First-principles data

Formula  Theory  Remark  Adsorption energy referenced to the isolated gas-phase atom (negative if bound) [eV]
single antimony atom on the (111) face of rhodium  PBEsol  not checked against measurements  -5.002